Relaxed structures from a DFT study of a neutral N atom on Si's site in clean Si(001)-2×1, strained by −3.0% in its plane

They can include metastable forms and reference structures, such as a clean host or a free molecule. Learned potentials proposed many of the starting structures, and made any amorphous part.

A slab (H32NSi223, net moment 1 μB), relaxed in r2SCAN+rVV10 with the first 64 atoms held:
256
Lattice="14.9135 0 0 0 14.9135 0 0 0 32.5" pbc="T T F"
H 1.111 1.864 6
H 2.618 1.864 6
H 4.839 1.864 6
H 6.346 1.864 6
H 8.568 1.864 6
H 10.074 1.864 6
H 12.296 1.864 6
H 13.803 1.864 6
H 1.111 5.593 6
H 2.618 5.593 6
H 4.839 5.593 6
H 6.346 5.593 6
H 8.568 5.593 6
H 10.074 5.593 6
H 12.296 5.593 6
H 13.803 5.593 6
H 1.111 9.321 6
H 2.618 9.321 6
H 4.839 9.321 6
H 6.346 9.321 6
H 8.568 9.321 6
H 10.074 9.321 6
H 12.296 9.321 6
H 13.803 9.321 6
H 1.111 13.049 6
H 2.618 13.049 6
H 4.839 13.049 6
H 6.346 13.049 6
H 8.568 13.049 6
H 10.074 13.049 6
H 12.296 13.049 6
H 13.803 13.049 6
Si 0 1.864 6.993
Si 3.728 1.864 6.993
Si 7.457 1.864 6.993
Si 11.185 1.864 6.993
Si 0 5.593 6.993
Si 3.728 5.593 6.993
Si 7.457 5.593 6.993
Si 11.185 5.593 6.993
Si 0 9.321 6.993
Si 3.728 9.321 6.993
Si 7.457 9.321 6.993
Si 11.185 9.321 6.993
Si 0 13.049 6.993
Si 3.728 13.049 6.993
Si 7.457 13.049 6.993
Si 11.185 13.049 6.993
Si 0 0 8.38
Si 3.728 0 8.38
Si 7.457 0 8.38
Si 11.185 0 8.38
Si 0 3.728 8.38
Si 3.728 3.728 8.38
Si 7.457 3.728 8.38
Si 11.185 3.728 8.38
Si 0 7.457 8.38
Si 3.728 7.457 8.38
Si 7.457 7.457 8.38
Si 11.185 7.457 8.38
Si 0 11.185 8.38
Si 3.728 11.185 8.38
Si 7.457 11.185 8.38
Si 11.185 11.185 8.38
Si 1.867 0.009 9.769
Si 5.592 0.001 9.769
Si 9.322 0.002 9.762
Si 13.046 0.009 9.776
Si 1.866 3.729 9.765
Si 5.592 3.73 9.769
Si 9.321 3.73 9.762
Si 13.047 3.73 9.772
Si 1.866 7.455 9.765
Si 5.594 7.455 9.769
Si 9.321 7.456 9.761
Si 13.048 7.456 9.772
Si 1.868 11.174 9.77
Si 5.591 11.183 9.769
Si 9.322 11.183 9.762
Si 13.046 11.178 9.775
Si 9.322 1.867 11.146
Si 9.32 5.593 11.145
Si 9.324 9.318 11.145
Si 1.862 13.049 11.14
Si 9.322 13.05 11.141
Si 1.876 1.876 11.164
Si 5.589 1.867 11.159
Si 13.035 1.877 11.176
Si 1.868 5.592 11.15
Si 5.596 5.592 11.161
Si 13.046 5.593 11.164
Si 1.88 9.306 11.166
Si 5.592 9.318 11.159
Si 13.038 9.311 11.174
Si 5.591 13.049 11.156
Si 13.049 13.05 11.155
Si 0.006 1.87 12.541
Si 7.463 1.862 12.533
Si 0.008 5.592 12.537
Si 3.728 5.592 12.547
Si 7.467 5.591 12.542
Si 11.171 5.593 12.546
Si 0.008 9.315 12.541
Si 7.466 9.324 12.532
Si 0.007 13.049 12.535
Si 3.718 13.049 12.533
Si 7.465 13.049 12.531
Si 11.177 13.051 12.534
Si 3.739 1.889 12.569
Si 11.156 1.89 12.568
Si 3.744 9.292 12.572
Si 11.161 9.301 12.565
Si 0.007 0.002 13.92
Si 3.708 0.001 13.921
Si 11.165 0.003 13.922
Si 0.014 3.734 13.929
Si 7.473 3.721 13.923
Si 0.009 7.451 13.928
Si 7.469 7.463 13.92
Si 0.016 11.184 13.921
Si 3.717 11.183 13.919
Si 7.477 11.186 13.918
Si 11.175 11.186 13.921
Si 7.466 14.912 13.917
Si 3.754 3.763 13.974
Si 11.138 3.763 13.974
Si 3.755 7.417 13.981
Si 11.138 7.428 13.967
Si 1.856 0.002 15.333
Si 9.313 0 15.331
Si 13.042 0.004 15.281
Si 1.872 3.731 15.338
Si 13.044 3.735 15.289
Si 1.866 7.454 15.337
Si 13.039 7.453 15.288
Si 1.868 11.184 15.332
Si 5.598 11.185 15.271
Si 9.326 11.189 15.331
Si 13.052 11.184 15.281
Si 5.588 14.91 15.273
Si 5.654 3.776 15.353
Si 9.265 3.775 15.405
Si 5.656 7.399 15.361
Si 9.264 7.417 15.395
Si 5.593 1.862 16.646
Si 5.594 9.319 16.644
Si 5.589 13.047 16.648
Si 1.861 1.865 16.731
Si 9.32 1.865 16.726
Si 13.045 1.867 16.661
Si 1.909 5.593 16.727
Si 12.987 5.595 16.665
Si 1.863 9.32 16.729
Si 9.322 9.322 16.723
Si 13.046 9.321 16.66
Si 1.859 13.049 16.725
Si 9.319 13.051 16.729
Si 13.047 13.051 16.652
Si 5.866 5.581 16.849
Si 9.055 5.602 16.894
N 7.425 5.592 18.042
Si 3.767 1.865 18.073
Si 11.218 1.869 18.085
Si 14.873 1.869 18.082
Si 7.419 1.97 18.06
Si 3.86 5.59 18.077
Si 11.112 5.598 18.088
Si 14.87 5.593 18.069
Si 7.419 9.218 18.056
Si 3.768 9.312 18.07
Si 11.219 9.314 18.083
Si 14.875 9.324 18.081
Si 3.76 13.05 18.07
Si 7.414 13.046 18.068
Si 14.873 13.049 18.075
Si 11.223 13.055 18.076
Si 7.436 7.171 19.24
Si 7.385 4.012 19.256
Si 7.42 0.05 19.436
Si 7.375 11.132 19.441
Si 3.763 11.181 19.448
Si 3.805 -0.001 19.458
Si 11.267 0.002 19.471
Si 14.875 -0.001 19.459
Si 3.757 3.733 19.455
Si 11.218 3.738 19.469
Si 14.829 3.738 19.464
Si 3.803 7.448 19.46
Si 11.265 7.451 19.478
Si 14.876 7.452 19.456
Si 11.225 11.188 19.457
Si 14.832 11.189 19.467
Si 9.283 7.39 20.646
Si 9.331 0.001 20.721
Si 1.837 3.73 20.735
Si 9.244 3.803 20.655
Si 1.883 7.445 20.735
Si 1.845 11.182 20.732
Si 9.291 11.189 20.714
Si 1.884 14.909 20.733
Si 5.682 7.382 20.847
Si 5.63 0.004 20.931
Si 5.614 3.794 20.854
Si 5.568 11.174 20.929
Si 13.083 -0.001 20.963
Si 13.02 3.741 20.96
Si 13.086 7.452 20.961
Si 13.02 11.188 20.96
Si 9.257 1.906 22.016
Si 9.273 9.284 22.008
Si 1.848 1.863 22.092
Si 1.86 5.587 22.11
Si 9.326 5.602 22.11
Si 1.856 9.314 22.091
Si 1.873 13.044 22.1
Si 9.315 13.049 22.097
Si 5.617 1.907 22.292
Si 5.625 9.268 22.285
Si 5.606 13.046 22.349
Si 13.054 1.874 22.372
Si 5.591 5.591 22.357
Si 13.053 5.597 22.396
Si 13.048 9.319 22.375
Si 13.062 13.048 22.391
Si 3.658 1.779 23.597
Si 11.049 1.799 23.577
Si 7.538 1.987 23.619
Si 3.664 9.178 23.598
Si 11.043 9.193 23.58
Si 7.548 9.406 23.606
Si 3.658 13.177 23.639
Si 0.094 1.982 23.671
Si 0.099 5.47 23.681
Si 7.539 5.463 23.658
Si 3.642 5.719 23.655
Si 11.092 5.744 23.676
Si 0.096 9.432 23.663
Si 0.118 12.927 23.668
Si 7.542 12.913 23.655
Si 11.09 13.173 23.655
Si 1.01 0.004 24.412
Si 2.745 3.736 24.391
Si 10.164 3.763 24.386
Si 8.457 7.44 24.388
Si 1.01 7.454 24.406
Si 2.795 11.175 24.366
Si 10.186 11.182 24.382
Si 8.423 14.911 24.367
Si 10.623 0.056 25.116
Si 3.234 0.03 25.152
Si 0.554 3.721 25.21
Si 7.969 3.712 25.185
Si 3.219 7.473 25.18
Si 10.652 7.503 25.193
Si 7.98 11.144 25.156
Si 0.601 11.173 25.184
